First-principles data

Formula & System & Method & Remark & ΔE, separated reactants → adsorbed products [eV] \\
\hline
amorphous HfO$_2$ with 6.7 OH/nm² & reaction Si3H8 → SiH2(SiH3)* + SiH3*, 1.19 nm² cell & rev-vdW-DF2//r2SCAN+rVV10 & not checked against measurements; one patch of a glass that a learned potential made; other bonds change too & -0.34 \\